Simulation summary

Crystal; Symmetry; experiment; Functional; Formation enthalpy [eV/atom]
InBr3; C2/m, monoclinic; formation enthalpy -428.9 kJ/mol (298.15 K); r²SCAN+rVV10; -1.01
K3Sn3BiAs2; Cmc21, orthorhombic; -; r2SCAN meta-GGA; -0.44